Calculated properties

When interstitial hydrogen near the Si(001)/SiO₂ interface (model 2) (depth of 3.9 Å in amorphous SiO₂ from interface 1, 1 H neighbor(s) in charge state +1, 1 H neighbor(s) in charge state -1) is calculated with DFT-r2SCAN (remark: one site in one model; one charge is only metastable; its rebonding leaves an atom further out short of a bond; the defect moves or rebonds away from this site; the same calculation in HSE06 missed its lab check), the transition level above valence band of Si (+1/0) is -0.03 eV.
When a Zn atom (bonded to 4 O; 3.77 Å from the defect) at an O vacancy with one H 2.6 Å away (charge +1; as H on metal; the missing O was bonded to 1 In and 3 Zn; the metals nearest to the vacant site are Zn at 2.4 Å, Zn at 2.6 Å, Zn at 2.7 Å, In at 2.9 Å and Zn at 3.1 Å) in a-In-Zn-O (cation ratio In:Zn = 1:5) is calculated with DFT-r2SCAN (remark: not checked against measurements; a learned potential made the glass; includes a lasting rearrangement of the glass; without the cell's charged background, about 0.2 eV higher per unit of positive charge; with the core hole its sign may differ), the initial-state Zn 1s binding-energy shift (relative to its element's mean in the defect-free film) is 0.40 eV and the initial-state Zn 1s binding-energy shift (relative to the same atom without the defect) is 0.26 eV.
We ran PBEsol on r2SCAN geometries on Os on Ni's site in NiSi (space group Pnma) (rich limits set by the pure elements or spontaneous vacancies, ignoring other compounds) (remark: not checked against measurements) and found that its solution energy (Ni-rich, Os from bulk Os) is 0.63 eV and its solution energy (Si-rich, Os from bulk Os) is -0.55 eV.
We ran PBEsol ΔSCF on r2SCAN+rVV10 geometries on a C atom (bonded to 2 O and C) of intact adsorbed CF3COOH on monoclinic HfO₂ (1̄11) surface after fluorination (18.3 × 10¹⁴ F atoms/cm²) (coverage 0.76 × 10¹⁴ cm⁻²) (remark: its lab check passed, but had no case like this; the surface is metastable, as it has a lower form; a bond of the surface opens; less sure, as electrons probably drifted into a level that the hole pulls down) and found that its core-level C 1s binding energy (from the vacuum level of the adsorbate-free surface, calibrated to one measured line) is 296.43 eV.
We ran r2SCAN+rVV10 on rev-vdW-DF2 geometries on an ordered monolayer of the aminosilane C16H37NSi (O-H* + R-SiMe2(NMe2) → O-SiMe2R* + HNMe2, R = dodecyl) on Si(111), with one OH on each top Si atom (remark: not checked against measurements; a small difference, which magnifies errors) and found that its reaction energy per added molecule (on going from 2.23 to 2.61 per nm², negative if favourable) is -1.7 eV.
We ran r2SCAN+rVV10 on the band of the antisymmetric C-H stretch of CH3 bonded to Pt (2 modes per cell) at the reacting site after the step Pt(MeCp)Me3 → Pt(MeCp)Me2* + Me* on clean Mo(110) (1.1 nm² per periodic cell) (remark: not checked against measurements; other bonds also changed, which the equation doesn't show; the product may have lower forms) and found that its infrared intensity (per cell, field normal to the surface) is 1.6 km/mol.
We ran r2SCAN with a full core hole on an O atom (neighbours In at 2.04 Å (which has 4 O), In at 2.13 Å (5 O), In at 2.16 Å (6 O)) in a-InGaZnO₄ (low density, 5.53 g/cc) (pristine, quenched model 7, 1 eV broadening, energies calibrated against the measured ZnO peak) (remark: such values missed their lab check; a learned potential made the glass) and found that its onset of the O K-edge absorption (where the cross-section reaches 0.25 Mb) is 530.65 eV, its centroid of the O K-edge absorption (over 528 to 548 eV) is 538.36 eV, its peak energy of the O K-edge absorption (1st of 6 peaks) is 532.1 eV, its peak energy of the O K-edge absorption (2nd of 6 peaks) is 534.2 eV, its peak energy of the O K-edge absorption (3rd of 6 peaks) is 536.2 eV and its peak energy of the O K-edge absorption (4th of 6 peaks) is 539.2 eV.
We ran binary-encounter-Bethe (BEB) theory on Hartree-Fock orbitals with an ωB97M-V threshold on gaseous YPhCl2 (name: dichloro(phenyl)yttrium) (remark: not checked against measurements) and found that its electron-impact ionization rate coefficient (Maxwellian electrons, kT = 2 eV) is 6.9e-16 m³/s, its electron-impact ionization rate coefficient (Maxwellian electrons, kT = 3 eV) is 5.3e-15 m³/s, its electron-impact ionization rate coefficient (Maxwellian electrons, kT = 5 eV) is 3.3e-14 m³/s and its electron-impact ionization rate coefficient (Maxwellian electrons, kT = 10 eV) is 1.6e-13 m³/s.